First-principles data

At the r2SCAN+rVV10 level, a freestanding (101)-oriented Hf$_{0.5}$Zr$_{0.5}$O$_{2}$ thin film 8 cation layers thick, cut from the ferroelectric orthorhombic Pca2_1 phase (P along c, Hf and Zr in alternate planes, biaxial strain +1.5%, 1 OH⁻ on the positive polar surface and 1 H⁺ on the negative polar surface per 38 Å² cell) (remark: not checked against measurements; the bare film is only metastable) shows an energy of reaction of the pristine film with H$_{2}$O, per charge pair formed on its faces (negative if exothermic) of -2.891 eV.